{"compound": "Pd3Ti2", "space_group": "C2/m, No. 12", "method": "AM05", "density of states within about 0.2 eV of the Fermi level [states/eV per atom]": 1.046}
{"compound": "Nb4Pd", "space_group": "C2/m, No. 12", "method": "PBEsol", "volume [Å³ per atom]": 16.8}
{"compound": "CGaMn2", "space_group": "P6_3/mmc, No. 194", "system": "on the lattice of Mo2GaC", "method": "HSE06", "lowest optical phonon at the zone centre (negative if imaginary) [cm⁻¹]": 75.61}
{"compound": "Mo2NbW", "space_group": "F-43m, No. 216", "method": "PET-OMAD-S (machine-learned potential)", "volume [Å³ per atom]": 15.9}
{"compound": "Br6PdSe2", "space_group": "P-1, No. 2", "system": "at 4 GPa", "method": "r2SCAN+D3(BJ)-ATM", "volume [Å³ per atom]": 25.7}
{"compound": "spinel zirconium(IV) nitride", "method": "PET-OMat-S (machine-learned potential)", "highest zone-centre vibration of the computed cell [cm⁻¹]": 758.1}
{"compound": "Pt4Si", "space_group": "I4/m, No. 87", "method": "PET-MAD-S 1.6 (machine-learned potential)", "energy of formation [eV per atom]": -0.24}
{"compound": "O6SnSrW", "space_group": "P312, No. 149", "method": "vdW-DF2", "lowest optical phonon at the zone centre (negative if imaginary) [cm⁻¹]": 66.42}